Simulation summary

- low-density amorphous InGaZnO4 (4.75 g/cm³), Zn atom (bonded to 4 O at 1.92 to 2.00 Å), defect-free, quenched sample 4: HSE06 on r2SCAN geometries (remark: such values missed their lab check; a learned potential made the glass) quadrupole coupling C_Q of ⁶⁷Zn -19.5 MHz